Simulation summary

r²SCAN+U run on FeAsO4·H2O (#15), element: Li finished: mean binding energy of Li in the voids = 2.90 eV, mean voltage on filling with Li = 2.90 V, swelling on filling with Li = 4.0 %, Li atoms taken up per formula unit = 0.5, energy above rivals once filled with Li = 29 meV per atom